DFT results

formula, space group, case, theory, remark, result
a-In–Ga–Zn–O with cation ratio In:Ga:Zn = 3:1:1, -, "Zn atom (bonded to 4 O; 2.51 Å from the defect) at interstitial H (charge -1; as a hydroxyl; nearest metals Zn at 2.3 Å, In at 2.5 Å, Zn at 2.5 Å, In at 2.7 Å and In at 3.0 Å)", HSE06 on r2SCAN geometries, "such values missed their lab check; a learned potential made the glass; metals trap two of the electrons, and in HSE06 such forms are almost never as stable as charge +1", C_Q (e²qQ/h) of ⁶⁷Zn -31.3 MHz
amorphous In-Ga-Zn oxide (In:Ga:Zn = 5:1:6), -, "O atom (bonded to 4 Zn; 3.87 Å from the defect) at interstitial H (charge -1; as H on metal; nearest metals Zn at 1.6 Å, Zn at 1.7 Å, In at 3.1 Å, In at 3.4 Å and Zn at 3.4 Å)", r2SCAN, "not checked against measurements; a learned potential made the glass; usually not the lowest form at this charge; includes a lasting rearrangement of the glass; without the cell's charged background, about 0.2 eV higher per unit of positive charge; with the core hole its sign may differ", "O 1s binding energy shift in the initial-state approximation, relative to the O mean in the pristine film -0.41 eV; initial-state O 1s core-level shift (CLS) from the same atom's binding energy in the pristine structure -0.03 eV"
MoBr4 on Si-terminated tetragonal MoSi2(112) in the presence of preadsorbed molybdenum (19.4 × 10¹⁴ atoms/cm²), -, simulation cell of 1.24 nm² in the surface plane, optB88-vdW//rev-vdW-DF2, the same calculation in rev-vdW-DF2 missed its lab check on clean surfaces; a bond is so stretched that an adsorbate may be little more than its pieces; an adsorbed state may be short-lived; it may split as it lands, "surface binding energy of the adsorbate, Eb (negative if bound) -7.88 eV"
NbN, No. 225, "pulled along [100] under a steady isostatic pressure of 4 GPa, otherwise free to deform, stress and strain zeroed after pressurization", r2SCAN, "in r2SCAN the structure is unstable, or nearly so, even before it's strained", lateral strain normal to both the tensile axis and [010] at 15% elongation -2.4 %; lateral strain normal to both the tensile axis and [010] at 17.5% elongation -2.8 %